Calculated properties

| Crystal | Space group | Theory | Result |
|---|---|---|---|
| Ba2Si | #62 | r²SCAN+rVV10 | electron DOS mass 0.30 m0; electron effective mass in the lightest direction 0.19 m0; maximum directional electron effective mass 0.73 m0; energy separation to the next conduction band at the CBM 0.74 eV; m*_DOS,h 0.65 m0; hole effective mass in the lightest direction 0.19 m0 |
| Pb2In2IBr5 | #1 | r2SCAN | electron DOS mass 0.831 m0; electron effective mass in the lightest direction 0.448 m0; maximum directional electron effective mass 1.169 m0; energy separation to the next conduction band at the CBM 0.30 eV; m*_DOS,h 1.612 m0; hole effective mass in the lightest direction 0.511 m0 |
| Tl5S2I | #127 | r²SCAN+rVV10 | electron DOS mass 0.26 m0; electron effective mass in the lightest direction 0.14 m0; maximum directional electron effective mass 0.34 m0; energy separation to the next conduction band at the CBM 0.83 eV; m*_DOS,h 0.57 m0; hole effective mass in the lightest direction 0.26 m0 |
| BaMg2Bi2 | #164 | r²SCAN+rVV10 | electron DOS mass 1.27 m0; electron effective mass in the lightest direction 0.24 m0; maximum directional electron effective mass 1.67 m0; energy separation to the next conduction band at the CBM 1.90 eV; m*_DOS,h 0.80 m0; hole effective mass in the lightest direction 0.35 m0 |
| Cd3Se2Br2 | #26 | r²SCAN+D4 | electron DOS mass 0.21 m0; minimum energy separation to the next conduction band for states near the CBM 1.15 eV; electron effective mass in the lightest direction 0.18 m0; maximum directional electron effective mass 0.29 m0; energy separation to the next conduction band at the CBM 1.33 eV; m*_DOS,h 1.45 m0 |
| ThNCl | #129 | r²SCAN+rVV10 | electron DOS mass 0.68 m0; electron effective mass in the lightest direction 0.60 m0; maximum directional electron effective mass 0.94 m0; energy separation to the next conduction band at the CBM 1.21 eV; m*_DOS,h 5.93 m0; hole effective mass in the lightest direction 0.80 m0 |
| K2ZrO3 | #12 | r2SCAN | electron DOS mass 1.21 m0; electron effective mass in the lightest direction 0.87 m0; maximum directional electron effective mass 1.42 m0; energy separation to the next conduction band at the CBM 0.55 eV; m*_DOS,h 2.38 m0; hole effective mass in the lightest direction 1.58 m0 |
| Ga2AsSeBr | Pmn21 | r2SCAN | electron DOS mass 0.20 m0; electron effective mass in the lightest direction 0.14 m0; maximum directional electron effective mass 0.28 m0; energy separation to the next conduction band at the CBM 0.73 eV; m*_DOS,h 0.99 m0; hole effective mass in the lightest direction 0.14 m0 |